[r²SCAN] InGaZnO4 (amorphous, low density, 5.24 g/cm³), O atom (bonded to 2 Ga and 1 Zn; 2.63 Å from the defect) at an O vacancy holding one H (charge -1; as H on metal; the missing O was bonded to 2 Ga and 1 Zn; nearest metals Ga at 1.8 Å, Ga at 1.9 Å, Zn at 2.4 Å, Zn at 3.1 Å and Zn at 3.3 Å) (remark: such values missed their lab check; a learned potential made the glass; metals trap two of the electrons, and in HSE06 such forms are almost never as stable as charge +1): ¹⁷O quadrupole coupling constant (C_Q) = 5.47 MHz, quadrupolar asymmetry = 0.82